{"compound": "SiO2 on the polar faces of GaN", "system": "added Cl atom (bonded to 2 Ga at 2.34 to 2.46 Å with an angle of 76°; 1.0 Å into the amorphous SiO2 from the interface at the Ga face (0001) of GaN) at a Ga dangling bond (backed by three N) with added Cl (charge 0; 0.1 Å into the amorphous SiO2 from the interface at the Ga face (0001) of GaN) in a stack", "method": "PBEsol ΔSCF on HSE06 geometries", "remark": "atoms' shifts narrowly missed their lab check; one small model of the interface", "core-level Cl 2p3/2 binding energy (from the valence band maximum of GaN, calibrated to one measured line) [eV]": 197.46}
{"compound": "4H-SiC", "system": "S–vacancy complex (S_C–Vac_Si), at the h site of Si and the k site of C, spin moment 1 μB in charge state +1 and 2 μB in charge state 0", "method": "HISS", "remark": "the spin is unsure; may be a broken-symmetry spin state; such values missed their lab check", "relaxation energy (charge +1, from the geometry of charge 0) [eV]": 0.48, "Huang Rhys factor (charge +1, from the geometry of charge 0)": 7.1, "effective phonon energy (charge +1, along the +1/0 configuration coordinate) [meV]": 62, "relaxation energy (charge 0, from the geometry of charge +1) [eV]": 0.42, "Huang Rhys factor (charge 0, from the geometry of charge +1)": 6.2, "effective phonon energy (charge 0, along the +1/0 configuration coordinate) [meV]": 60}
{"compound": "(101) face of α-cristobalite SiO2 carrying 4.9 OCH3 per nm²", "system": "etch step (*O)3Si(OCH3) + H2O(g) → (*O)3Si(OH) + CH3OH(g) (H2O replacing OCH3), simulation box with 1.63 nm² in-plane area", "method": "r2SCAN+rVV10", "remark": "not checked against measurements", "adsorption energy before reaction (negative if bound) [eV]": -0.48, "reaction energy (from the separated reactants to the separated products) [eV]": 0.13, "reaction energy (from the separated reactants to the separated products, at the best site found) [eV]": 0.06, "reaction energy (from the separated reactants to the adsorbed products, before desorption) [eV]": -0.28, "desorption energy of the gaseous product [eV]": 0.41}
{"compound": "the reaction CH3* → CH2* + H* on Rh(211) precovered with 7.5 CH3 per nm²", "system": "1.07 nm² cell", "method": "harmonic transition-state theory on rev-vdW-DF2", "remark": "this method missed its lab check on clean surfaces' barriers; the layer rearranges into a higher form than its reference, and a lower one may exist", "log10 of the forward rate constant in s⁻¹ (200 °C)": 10.9, "log10 of the forward rate constant in s⁻¹ (300 °C)": 11.3, "log10 of the forward rate constant in s⁻¹ (400 °C)": 11.6}
{"compound": "initially bare Al(100), after adsorbing 6.3 Br per nm²", "system": "1.27 nm² cell", "method": "rev-vdW-DF2//r2SCAN+rVV10", "remark": "a rebuilt layer, which a real surface needn't reach; r2SCAN+rVV10 missed its lab check on level shifts", "work function [eV]": 5.59, "change in work function from the unmodified surface [eV]": 1.15}
{"compound": "addition channel of the gas-phase RuO4 + HF reaction leading to RuO3(OH)F", "method": "r2SCAN-D4//ωB97X-D3(BJ)", "remark": "not checked against measurements", "activation enthalpy at 298 K (from separated reactants, singlet path) [kJ/mol]": 82.1}
{"compound": "(Al,Nb)-codoped HfO2 in the non-polar Pbcn phase, with Al on 6.25% and Nb on 6.25% of cation sites", "system": "lattice-matched to the polar phase's (001) plane under 0% biaxial strain, own minimum-energy orientation, cation disorder from a single Hf28Al2Nb2O64 SQS", "method": "DFT (PBEsol)", "remark": "not checked against measurements", "energy relative to the polar Pca21 film [meV per formula unit]": 55.0}
{"compound": "Zn-site W with added H close to the a-Al2O3/a-InGaZn4O7 interface", "system": "z = 0.0 Å into amorphous Al2O3, with z = 0 at interface 1", "method": "TASK", "remark": "one site in one model; the glass itself may hold the carrier; the passivant doesn't stay bonded at the defect; includes a wider rearrangement of the stack; its depth differs with its charge; the same calculation in HSE06 missed its lab check", "transition level above valence band of amorphous InGaZn4O7 (+3/+2) [eV]": 1.89}
{"compound": "amorphous HfO2/amorphous In2O3 heterostructure", "system": "In atom (bonded to 4 O at 2.04 to 2.12 Å and 1 F at 2.21 Å; bonded to the added F; 0.7 Å into the amorphous HfO2 from the interface) at an O vacancy with added F (charge +1; 2.3 Å into the amorphous HfO2 from the interface) in a stack", "method": "HSE06 ΔSCF", "remark": "atoms' shifts narrowly missed their lab check; one small model of the interface", "core-level In 3d binding-energy shift (relative to the same atom without the defect) [eV]": 0.52}
{"compound": "ruthenium (0001) (clean starting surface, added chlorine coverage 15.9 nm⁻²)", "system": "recoil ejection of Cl from the surface, outward normal impulse on an outermost chlorine atom bound to 1 surface ruthenium atom, recoil energy 3.496 eV, one trajectory in a 0.76 nm² simulation cell at 0 K", "method": "r2SCAN molecular dynamics", "kinetic energy of the Cl along the normal (at 13.69 fs) [eV]": 2.84, "kinetic energy of the Cl along the normal (at 25.8 fs) [eV]": 2.00, "kinetic energy of the Cl along the normal (at 43.33 fs) [eV]": 1.17, "kinetic energy of the Cl along the normal (at 68.72 fs) [eV]": 0.63, "kinetic energy of the Cl along the normal (at 98.86 fs) [eV]": 0.39, "kinetic energy of the Cl along the normal (at 134.59 fs) [eV]": 0.29}
{"compound": "surface-fluorinated wurtzite ZnO(10-10), θ(F) = 11.9 nm⁻²", "system": "ligand transfer F* + CH3COCl → Cl* + CH3COF, which hands Cl to a top Zn atom (originally bonded to 4 F and 1 O), periodic surface cell, 1.34 nm² in area", "method": "rev-vdW-DF2//r2SCAN+rVV10", "remark": "not checked against measurements; other bonds change too; the surface is metastable, as it has a lower form", "adsorption energy before reaction (negative if bound) [eV]": -0.70}
{"compound": "O_As near the interface of Al2O3 on In0.5Ga0.5As(001) with As termination", "system": "7.3 Å deep in In0.5Ga0.5As, measured from interface 1 (upper As-terminated (001) face of In0.5Ga0.5As against Al2O3), 2 Ga + 2 In neighbours", "method": "HSE06 hybrid DFT", "remark": "one site in one model; one charge is only metastable; this method missed its lab check", "transition level above valence band of amorphous Al2O3 (+1/-1) [eV]": 4.67, "transition level below conduction band of amorphous Al2O3 (+1/-1) [eV]": 0.77}
{"compound": "InGaZnO4 (amorphous)", "system": "O atom (neighbours Ga at 1.84 Å (which has 4 O), In at 2.23 Å (4 O), Zn at 2.35 Å (5 O), In at 2.40 Å (6 O); 5.22 Å from the defect) at an O vacancy holding one H (charge 0; as H on metal; the missing O was bonded to 3 In; nearest metals In at 2.0 Å, In at 2.2 Å, In at 2.3 Å, Zn at 3.1 Å and In at 3.1 Å)", "method": "LAK on r2SCAN geometries", "remark": "not checked against measurements; a learned potential made the glass; the structure isn't a minimum in HSE06; it may ionize in a larger cell; this form is never the stable one in HSE06", "isotropic ¹⁷O hyperfine coupling [MHz]": -39.0, "principal ¹⁷O hyperfine value (smallest in size) [MHz]": -31.4, "principal ¹⁷O hyperfine value (middle in size) [MHz]": -31.4, "principal ¹⁷O hyperfine value (largest in size) [MHz]": -54.3}
{"compound": "reaction Mo((CH3)3CN)2Cl2* → Mo(CH3C(CH2)(CH3)N)((CH3)3CN)Cl2* + H* on Mo(110) precovered with 2.3 (CH3)3CN per nm²", "system": "slab area 1.75 × 10⁻¹⁴ cm² per cell", "method": "optB88-vdW//rev-vdW-DF2", "remark": "the same calculation in rev-vdW-DF2 missed its lab check on clean surfaces' barriers", "energy of the transition state relative to the gas-phase reactant [eV]": -2.81, "energy of the transition state less that on the clean surface, both relative to the gas [eV]": 1.92}
{"compound": "alpha-Ga2O3", "space_group": "R-3c", "system": "As on O's site, charge +5, As relaxed off the site, like an interstitial beside a vacancy, no free-carrier scattering, 1e20 defects/cm³, averaged over directions", "method": "PBEsol (partly with r2SCAN force constants) + T-matrix and Boltzmann transport", "remark": "the same calculation in r2SCAN missed its lab check on dopants that give free carriers", "lattice thermal conductivity at 300 K (with only the defect's mass change) [W/(m K)]": 14.7}
{"compound": "HfZrO4", "space_group": "P-1, No. 2", "system": "Ba at the Hf position (Ba_Hf), atomically ordered alloy, each species in equilibrium with its pure elemental phase", "method": "rev-vdW-DF2 with HSE06 band edges", "remark": "not converged with the cell's size; not checked against measurements", "formation energy with Fermi level in mid gap [eV]": 6.12, "most stable charge with Fermi level in mid gap [e]": -2}
{"compound": "bare monoclinic HfO2(-111)", "system": "one impact of a neutral 25 eV Ar atom, incident at 30° from the normal, on a line that passes 1.97 Å from O 1.0 Å below the top and 0.48 Å from Hf 1.5 Å below the top, slab at 0 K, depths below the host's highest atom, negative above it", "method": "r2SCAN molecular dynamics", "remark": "one trajectory, not a mean", "gain in potential energy (at 37.4 fs) [eV]": 17.48, "gain in potential energy (at 41.6 fs) [eV]": 11.31, "gain in potential energy (at 59.2 fs) [eV]": 4.37, "gain in potential energy (at 67.3 fs) [eV]": 6.04, "gain in potential energy (at 75.4 fs) [eV]": 7.03, "gain in potential energy (at 91.6 fs) [eV]": 7.63}
{"compound": "V_Al near the Al0.25Ga0.75N/GaN(0001) interface, with the Al0.25Ga0.75N pseudomorphic", "system": "Al0.25Ga0.75N side of interface 2, which is the N-polar (000-1) face of GaN, 1.0 Å in, 4 N nearest neighbours", "method": "HSE06 hybrid DFT", "remark": "one site in one model; a metastable level; the defect moves or rebonds away from this site; this method missed its lab check", "transition level above valence band of GaN (+3/+2) [eV]": 0.93, "transition level below conduction band of GaN (+3/+2) [eV]": 2.28, "transition level above valence band of Al0.25Ga0.75N (+3/+2) [eV]": 1.15, "transition level below conduction band of Al0.25Ga0.75N (+3/+2) [eV]": 2.57}
{"compound": "P migration along the coincidence-lattice interface of Rh(111) with Si-terminated 3C-SiC(111)", "system": "4:3 surface unit cells, twist angle 30°, in-plane strain in SiC of 0.7% and 0.7%", "method": "DFT (PBEsol)", "remark": "the same calculation in r2SCAN missed its lab check; an idealized interface", "activation energy including any defect formation (along [-101]) [eV]": 1.84, "activation energy including any defect formation (along [1-21]) [eV]": 1.84, "activation energy in the easiest direction minus the bulk's [eV]": -0.67, "activation energy in the easiest direction minus the bulk's, plus the segregation energy [eV]": -1.07}
{"compound": "an extra In atom in densified amorphous SiO2", "system": "charge +1, mean over cells", "method": "r2SCAN meta-GGA", "remark": "the glass is a bond-switching model", "Bader charge of In (at the start of migration) [e]": 0.92, "net spin moment (at the start of migration) [μB]": 0.0, "distance from In to its nearest atom (at the start of migration) [Å]": 2.70, "strain energy of the glass (at the start of migration) [eV]": 0.29}
{"compound": "polar orthorhombic HfO2 whose cation sites are 3.12% La and 3.12% Y, with 1.56% of the O sites vacant to compensate", "system": "stress-free, Hf30LaYO63 SQS supercell, one configuration", "method": "HSE06 hybrid DFT", "mean static permittivity (at fixed strain)": 21.4, "static permittivity along the long axis a (at fixed strain)": 19.1, "static permittivity along b (at fixed strain)": 22.3, "static permittivity along the polar axis c (at fixed strain)": 22.6}
{"compound": "V_O with added S near the a-Al2O3/a-InGa3Zn2O8 interface", "system": "z = 0.7 Å into amorphous Al2O3, with z = 0 at interface 1", "method": "HSE06 hybrid DFT", "remark": "one site in one model; the passivant doesn't stay bonded at the defect; its depth differs with its charge", "net spin moment (charge state +5) [μB]": 1, "length of the S atom's shortest bond, to O (charge state +5) [Å]": 1.489, "intrinsic atomic orbital (IAO) charge of the S atom (charge state +5) [e]": 1.24, "largest Hirshfeld spin of one atom, on S (charge state +5) [μB]": 0.49}
{"compound": "WN", "space_group": "Pm-3m", "system": "B migration by the interstitial mechanism", "method": "r2SCAN+rVV10 on rescaled r2SCAN geometries", "remark": "not checked against measurements; a lower path may have been missed", "migration barrier for diffusion in three dimensions (without zero-point energy) [eV]": 5.58, "migration barrier for diffusion in three dimensions (with zero-point energy from r2SCAN) [eV]": 5.54}
{"compound": "reaction Si2Cl6* → 2 SiCl3* on Si-terminated IrSi(011) (axes b < a < c) precovered with 7.6 Si per nm²", "system": "slab area 1.57 × 10⁻¹⁴ cm² per cell", "method": "harmonic transition-state theory on rev-vdW-DF2", "remark": "this method missed its lab check on clean surfaces' barriers; only an estimate, as no saddle converged; may be too fast, as any rise to the separated fragments isn't counted", "log10 of the forward rate constant in s⁻¹ (200 °C)": 2.8, "log10 of the forward rate constant in s⁻¹ (300 °C)": 4.6, "log10 of the forward rate constant in s⁻¹ (400 °C)": 5.9, "log10 of the reaction probability per collision from the gas (300 °C)": -7.7}
{"compound": "single platinum adatom at a close-packed step of W(110)", "method": "transition-state theory on r2SCAN+rVV10", "remark": "this method missed its lab check on barriers; the slab's magnetism may be an artefact", "rate per path of hopping on the terrace (25 °C) [s⁻¹]": 2.4, "rate per path of hopping on the terrace (100 °C) [s⁻¹]": 510, "rate per path of hopping on the terrace (250 °C) [s⁻¹]": 220000, "rate per path of hopping on the terrace (400 °C) [s⁻¹]": 6.4e+06}
{"compound": "Mo3Al", "space_group": "Pm-3n, No. 223", "system": "Mg at the Al position (Mg_Al)", "method": "RPBE on r2SCAN geometries", "remark": "not checked against measurements", "solution energy (against bulk Mg and bulk Al) [eV]": 1.83}
{"compound": "diamond(111), with one H on each top C atom, after adsorbing 9.1 O per nm²", "system": "removal of one surface atom as CO(g), periodic surface cell, 0.88 nm² in area", "method": "rev-vdW-DF2//r2SCAN+rVV10", "remark": "not checked against measurements; an upper bound", "removal energy (at the easiest site found, with any ligands taken from the surface) [eV]": 5.28}
{"compound": "MgO", "space_group": "Fm-3m, No. 225", "system": "N–Ti complex (N_O–Ti_Mg), charge +1, atom: N with 1 Ti at 1.82 Å and 5 Mg at 2.15 to 2.23 Å, part of the defect", "method": "HSE06 ΔSCF on r2SCAN geometries", "remark": "such values missed their lab check", "core-level N 1s binding-energy shift (relative to N on O's site at charge -1) [eV]": 2.72}
{"compound": "COOH(ads) on Ir(111) at a preadsorbed hfac coverage of 1.9 nm⁻²", "system": "1.61 nm² cell, hfac: hexafluoroacetylacetonate", "method": "r2SCAN+rVV10//rev-vdW-DF2", "remark": "the same calculation in rev-vdW-DF2 missed its lab check on clean surfaces", "formation energy (against H2O(g), CH4(g) and H2(g)) [eV]": 1.05}
{"compound": "gaseous RhHBrCl3", "method": "r2SCAN-D4//ωB97X-D3(BJ)", "remark": "the singlet is spin-contaminated, so the true gap may be twice this; a species has a lower, rearranged form", "energy of the singlet relative to the triplet [kJ/mol]": 4.4}
{"compound": "diffusion of the pair of substitutional S and a vacancy on Ni sites along the coincidence interface of NiAl(110) with Si-terminated 3C-SiC(111)", "system": "matched at 10:14 surface cells, rotated by 10.9°, SiC strained by 1.4% and -0.6%", "method": "RPBE", "remark": "the same calculation in r2SCAN missed its lab check; an idealized interface", "segregation energy from the same defect in bulk NiAl (negative if bound) [eV]": -2.32}
{"compound": "bare (10-10) face of GaN", "system": "C atom (in C8H13Pt; bonded to 3 C, and to N of the surface) of reacted Pt(MeCp)Me3 (split into C8H13Pt (on Ga and N) and CH3 (on Ga)), adsorbed at a surface density of 1.01 × 10¹⁴ per cm²", "method": "HSE06 ΔSCF on r2SCAN+rVV10 geometries", "remark": "not checked against measurements; other products may be lower", "core-level C 1s binding-energy shift (relative to C bonded to 3 C and Pt in gaseous Pt(MeCp)Me3) [eV]": 1.05}